Simulation summary

r2SCAN run on ordered In0.8Ga0.2P0.4Sb0.6 [R3m, #160], (0001)-plane biaxial strain: +2.4%, cell clamped out of plane finished: lowest zone-center optical phonon frequency (negative if imaginary) = 29.52 cm^-1